Calculated properties

gaseous GeH2Cl2 (name: dichlorogermane) was studied in binary-encounter-Bethe (BEB) theory on Hartree-Fock orbitals with an ωB97M-V threshold, where its maximum of the total ionization cross section σ_ion(E) for electron collisions equals 9.95 Å².
O_ads on free-standing monolayer puckered GeS was studied in HSE (remark: the same atoms are lower as another defect; such sites, shapes and spins missed their lab check), where its h_O above the outer atomic plane (q = +1) equals 0.76 Å, its net atomic charge of O from Bader analysis, charge state +1 equals -1.27 e, its total magnetic moment (spin only) in charge state 0 equals 0.0 μB, its nearest-neighbor O–Ge distance in charge state 0 equals 1.74 Å, its net atomic charge of O from Bader analysis, charge state 0 equals -1.31 e and its total magnetic moment (spin only) in charge state -1 equals 1 μB.
Within ωB97X-D3(BJ), gaseous As(SiMe3)Cl2⁺ (doublet, cation of: dichloro(trimethylsilyl)arsine) is found to have an energy of zero-point vibrations of 3.128 eV.
MoH2Cp adsorbed on Mo/Si-terminated tetragonal MoSi2(110) was studied in optB88-vdW//rev-vdW-DF2 (remark: the same calculation in rev-vdW-DF2 missed its lab check), where its formation energy, ΔE_form, using solid Mo, CH4 gas and H2 gas as references equals 3.91 eV.
Within transition-state theory on ωB97M-V//r²SCAN+rVV10, the reaction O-H* + Ru(EtCp)2 → O-Ru(EtCp)* + EtCpH (Ru(EtCp)2 = bis(ethylcyclopentadienyl)ruthenium) at a full inhibitor layer of pivalic acid (bound by tBuCOOH + OH* → C5H9O2* + H2O; 2.8 per nm²) on amorphous SiO2 with 4.1 OH per 100 Å² of surface (in-plane cell area 1.45 nm², pressure of the gas 10 Pa) (remark: not checked against measurements; one patch of a glass that a learned potential made; the slab has a lower form; with estimated vibrations) is found to have a log10 of the net rate per site in s⁻¹ at 150 °C, for this reaction in the absence of competing ones of -36.7, a log10 of the net rate per site in s⁻¹ at 250 °C, for this reaction in the absence of competing ones of -30.3 and a log10 of the net rate per site in s⁻¹ at 350 °C, for this reaction in the absence of competing ones of -26.0.
Within r²SCAN+rVV10, a freestanding ZrO2 membrane with (001) faces and 6 cation layers, derived from the polar oIII polymorph (Pca2_1) (27 Å² surface cell, each face with 2 O replaced at 2 F per O, polar along [001], faces identified by polarization as cut) (remark: not checked against measurements; the film left that phase as it relaxed, and what it became depends on the search) is found to have a mean Bader charge of the cations in cation layer 1 from the face the polarization points toward of 2.78 e, a mean Bader charge of the cations in cation layer 2 from the face the polarization points toward of 2.68 e, a mean Bader charge of the cations in cation layer 3 from the face the polarization points toward of 2.67 e, a mean Bader charge of the cations in cation layer 4 from the face the polarization points toward of 2.67 e, a mean Bader charge of the cations in cation layer 5 from the face the polarization points toward of 2.68 e and a mean Bader charge of the cations in cation layer 6 from the face the polarization points toward of 2.78 e.
Within r²SCAN, an In atom (neighbours O at 2.09, 2.13, 2.16, 2.18 and 2.21 Å; nearest metal Zn at 2.97 Å; 4.91 Å from the defect) at an O vacancy (charge +1; the missing O was bonded to 1 In and 4 Zn; nearest metals Zn at 2.0 Å, Zn at 2.0 Å, Zn at 2.0 Å, In at 2.5 Å and Zn at 2.7 Å) in amorphous In-Zn-O with In:Zn = 1:5 (remark: not checked against measurements; a learned potential made the glass; it may ionize in a larger cell; this method's Ga and In couplings were 30 to 70% too small in two measured radicals; the isotropic part lacks core polarization; this form is never the stable one in HSE06) is found to have an isotropic hyperfine constant A_iso of ¹¹⁵In of 64.1 MHz, a smallest-magnitude principal value of the ¹¹⁵In hyperfine tensor of 63.3 MHz, a ¹¹⁵In HFCC (intermediate-magnitude principal component) of 63.6 MHz and a largest-magnitude eigenvalue of the In-115 hyperfine matrix of 65.4 MHz.
An O atom (bonded to 3 In at 2.04 to 2.06 Å) in amorphous In2O3 (defect-free, quenched sample 2) was studied in r²SCAN (remark: such values missed their lab check; a learned potential made the glass), where its ¹⁷O quadrupolar coupling constant C_Q equals 5.42 MHz and its ηQ equals 0.35.
Within RPBE on rescaled rev-vdW-DF2 geometries, Ga substituting for one Ru atom in the first layer of the Ru(10-10) surface (remark: the same calculation in rev-vdW-DF2 missed its lab check on pure metals) is found to have a formation energy of substitutional Ga at the Ru site relative to GaH3(g) − 3/2 H2(g) and Ru(s) of -2.73 eV and a segregation energy E_seg with respect to the same type of site at a depth of 4.6 Å (negative if this site is favoured) of -1.57 eV.
Within LAK on r²SCAN geometries, an O atom (bonded to 2 In, 1 Ga and 1 Zn; 3.55 Å from the defect) at interstitial H (charge +1; as a hydroxyl; nearest metals Zn at 2.4 Å, In at 2.5 Å, Zn at 2.6 Å, In at 2.7 Å and Ga at 3.0 Å) in amorphous In-Ga-Zn oxide (In:Ga:Zn = 4:2:3) (remark: such values missed their lab check; a learned potential made the glass) is found to have a ¹⁷O quadrupolar coupling constant C_Q of 2.29 MHz.
the Σ3 (110)/(114)[1-10] ATGB of CsCl-type RuAl was studied in RPBE (remark: not checked against measurements), where its grain boundary energy per unit area equals 1.332 J/m².
wurtzite Al0.67Sc0.33N with Hf on 4.17% of the cation sites and C on 4.17% of the anion sites (zero external stress, random alloy modelled by one Al30Sc16Hf2C2N46 SQS, no domain walls) was studied in HSE (remark: the same calculation in r2SCAN+rVV10 missed its lab check), where its d33 equals 29.1 pm/V, its d31 equals -10.0 pm/V, its d15 equals -1.7 pm/V and its clamped-film piezoelectric coefficient d33,f along c equals 15.14 pm/V.
Within LC-ωPBE-D3(BJ)/SMD//B3LYP-D4, the aqueous cleavage of the Si-O bond of SiF3-OSiH3 (a cluster model of SiO2) by HO2⁻ (keeping its O-O bond) (3 further explicit waters, etchant at 1 mol/L, associative path) (remark: this method missed its lab check; no saddle was found, so a constrained structure stands in for it; in ωB97M-V/SMD it lies below a neighboring minimum, so is no barrier from that side) is found to have a Gibbs free energy change at 25 °C from the separated reactants to transition state 1 (Si-O bond-forming step) of 18.8 kJ mol⁻¹.
the gas-phase reaction Ru(thd)2(CO)2 + H2 → RuH(thd)(CO)2 + Hthd (thd: 2,2,6,6-tetramethyl-3,5-heptanedionato) was studied in transition-state theory on ωB97M-V//PBE0-D3(BJ) (remark: not checked against measurements; oxidative addition wasn't searched), where its log10 of the effective first-order rate constant in s⁻¹ for 100 Pa of coreactant at 200 °C equals -12.5, its log10 of the effective first-order rate constant in s⁻¹ for 100 Pa of coreactant at 300 °C equals -9.5 and its log10 of the effective first-order rate constant in s⁻¹ for 100 Pa of coreactant at 400 °C equals -7.4.
A Cl atom (bonded to Si of the surface; one of 2 alike) of reacted SOCl2 (split into OS (on Si) and 2 × Cl (on Si)) on clean Si(100)-p(2×2) with buckled dimers (adsorbate coverage of 0.85 per nm²) was studied in PBEsol ΔSCF on r²SCAN+rVV10 geometries (remark: not checked against measurements; other products may be lower), where its Cl 2p3/2 core-level shift with respect to S-bound Cl in gaseous SOCl2 equals -2.55 eV.
the bond-breaking step that turns adsorbed Ti(NH2)F into adsorbed Ti(NH2) plus fluorine adatom on N/Ti-terminated TiN(100) was studied in rev-vdW-DF2 (remark: this method missed its lab check), where its activation barrier relative to the adsorbed reactant equals 1.94 eV.